TaPd9Ga2 (space group P4/mmm), neutral Ta vacancy, 48-atom cell by PBEsol (remark: doubtful) → mean density of states in a window of roughly ±0.4 eV centred on E_F 0.658 states/eV per atom
tetragonal Hf2Co6B (space group P4/mmm), neutral Co-on-Hf antisite defect (Co_Hf), periodic cell with 36 atoms by r2SCAN (remark: doubtful) → average outward relaxation of the first-neighbor shell around the defect -0.087 angstrom, max. displacement of host atoms 0.113 angstrom